Computed values

Formula; Space group; Functional; Result
intermetallic Y3Pd2In3; P-62m; DFT-PBEsol; near-Fermi-level density of states (DOS, window half-width ≈ 0.2 eV) 0.587 states/eV per atom
PbBi2O4 (lead bismuth oxide); C2/m; HISS; calculated VBM–CBM gap 2.47 eV